the aqueous cleavage of the Si-O bond of Si(OH)F2-OSi(OH)3 (a cluster model of SiO2) by HF with H3O⁺ (3 further explicit waters, etchant at 1 mol/L, its parts already together, an alternative to the lowest path found, associative path) was studied in LC-ωPBE-D3(BJ)/SMD//B3LYP-D4 (remark: this method missed its lab check), where its Gibbs free energy barrier at 25 °C (largest rise from the reactants or any preceding minimum) equals 51.3 kJ/mol.
Within r2SCAN-D4/SMD//B3LYP-D4, Si–Cl bond cleavage by OH⁻ in aqueous solution in the Si(OSiH3)(OH)2-Cl cluster model of SiO2 with residual Cl (3 further explicit waters, etchant at 1 mol/L, direct path with no adduct) (remark: this method missed its lab check) is found to have a Gibbs free energy barrier at 25 °C (largest rise from the reactants or any preceding minimum) of 49.5 kJ/mol and a log10(k_Eyring/s⁻¹) per bond at 25 °C with 1 mol/L etchant of 4.1.
the aqueous cleavage of the Ge-H bond of Ge(GeH3)(OH)2-H (a cluster model of germanium) by water (3 further explicit waters, in pure water, an alternative to the lowest path found, direct path with no adduct) was studied in ωB97M-V/SMD//B3LYP-D4 (remark: this method missed its lab check; ωB97M-V's barriers for Ge and SiGe are far above those from measured etch rates), where its Gibbs free energy barrier at 25 °C (largest rise from the reactants or any preceding minimum) equals 152.9 kJ/mol.
aqueous-phase HF attack cleaving the Si–O linkage of a SiF3-OB(OH)2 cluster representing borosilicate glass (3 further explicit waters, etchant at 1 mol/L, associative path) was studied in PBE0-D3(BJ)/SMD//B3LYP-D4 (remark: this method missed its lab check), where its Gibbs free energy barrier at 25 °C (largest rise from the reactants or any preceding minimum) equals 33.2 kJ/mol and its log10(k_Eyring/s⁻¹) per bond at 25 °C with 1 mol/L etchant equals 7.0.